DFT results

B3 BeTe, carriers: electrons by PBEsol, with HSE06's band energies -> valley factor of the electrons 4.3
zinc-blende AlSb, carriers: electrons by PBEsol, with HSE06's band energies -> valley factor of the electrons 7.4